ordered Zr0.5Ti0.5N(0 1 0) surface (#59), 4.5 Å thick | DFT (PBE) | mean density of states in a window of roughly ±0.2 eV centred on EF: 0.508 states/eV per atom
bcc Cr | rev-vdW-DF2 | mean density of states in a window of roughly ±0.4 eV centred on EF: 0.808 states/eV per atom